crystal & symmetry & method & K0 [GPa] \\
\hline
Mg4Cu4Sn3Sb & P-43m & PBEsol & 73 \\
Pt₃Cd₂Si & R-3m & SevenNet-0 (machine-learned potential) & 156 \\